crystal; symmetry; case; functional; electronic DOS in a window of about ±0.4 eV centered on the Fermi energy [states/eV per atom]
BaPdBiSb; P21/m; neutral V_Ba, 32-atom cell; DFT (r2SCAN); 0.390
Ca3TaO6; R-3; -; hybrid DFT (HSE06); 0.690